Calculations on C12H20CoN10O6 (P-1) with HSE06 yield a calculated Eg (direct) of 3.83 eV. With r2SCAN, we obtain for SrMgAu2Ge (Imm2) an absorptive part of the interband relative permittivity at 0.5 eV of 60, an absorptive part of the interband relative permittivity at 0.75 eV of 24, an absorptive part of the interband relative permittivity at 1 eV of 11, an absorptive part of the interband relative permittivity at 1.25 eV of 11, an absorptive part of the interband relative permittivity at 1.5 eV of 15 and an absorptive part of the interband relative permittivity at 2 eV of 13.